optPBE-vdW gives a film with its surfaces parallel to the (110) planes of Ti₃RhPt₂ (t_film ≈ 8 Å, surface ∥ parent {110}_tet) a work function of 4.45 eV.

hybrid DFT (HSE06) gives Co₂SnGe in P2₁/c, no. 14 a density of states within about 0.4 eV of the Fermi level of 0.434 states/eV per atom.

OFR2 predicts that the (101) surface of Mg4NbRh5 in P4/mmm (12.2 Å film) has a density of states within about 0.2 eV of the Fermi level of 0.629 states/eV per atom.

DFT-PBEsol predicts that V₅Al₃(100) surface in I4/mmm, no. 139 (9.1 Å slab) has a computed band gap of 0.00 eV.

OFR2 predicts that an In_Ge center in ThFe₂Ge₂ in I4/mmm, no. 139 (site fraction 1/10) has a density of states within about 0.4 eV of the Fermi level of 0.796 states/eV per atom.

HSE03 gives IrNiCu₄ in P4/mmm, no. 123 a computed band gap of 0.00 eV.

BEEF-vdW predicts that a Ru_Co center (13-fold site) in Ti₅Co₄Pd in P4/mmm, no. 123 (site fraction 1/16) (remark: doubtful: it includes the strain energy of another functional's geometry) has a substitution energy of -0.62 eV.

SCAN+rVV10 gives Ta₃Mo₄ in R3̄m, no. 166 (remark: doubtful: it includes the strain energy of another functional's geometry) a formation energy of -0.20 eV/atom.

DFT (r2SCAN) gives a Teᵢ⁰ center in Hf₆NiTe₂ in P31m, no. 157 (27 atoms/cell) a density of states within about 0.4 eV of the Fermi level of 0.671 states/eV per atom.

DFT-PBEsol predicts that a V_Pd⁰ center (next to 2 Pd) in Sr₃Pd₃Si in P1̄, no. 2 (28 atoms/cell) has a density of states within about 0.4 eV of the Fermi level of 0.516 states/eV per atom.

DFT (r2SCAN) predicts that the (001) surface of BaCu2HfSe4 in I222 (12.7 Å film) has an ionization potential of 5.27 eV.

SCAN+rVV10 gives the (100) surface of Ba4As2O in I4mm (12.6 Å film) (remark: doubtful: it includes the strain energy of another functional's geometry) a surface energy of 0.69 J/m2.